When the acetylacetonate complex Al(acac)I2 adsorbed on the Al-terminated (100) surface of NiAl (acac: acetylacetonate) is calculated with rev-vdW-DF2, the vibrational zero-point energy change accompanying adsorption is -0.05 eV, the q_Bader(ads) is -2.78 e, the adsorption-induced work function shift Δφ for a surface area of 1.49 nm² per adsorbate is -0.01 eV and the highest harmonic vibrational frequency of the adsorbate is 3043 cm^-1. We ran rev-vdW-DF2 on fluorine adatom on the (111) surface of platinum and found that its vibrational zero-point energy change accompanying adsorption is 0.04 eV, its q_Bader(ads) is -0.55 e, its adsorption-induced work function shift Δφ for a surface area of 1.29 nm² per adsorbate is 0.33 eV and its highest harmonic vibrational frequency of the adsorbate is 479 cm^-1.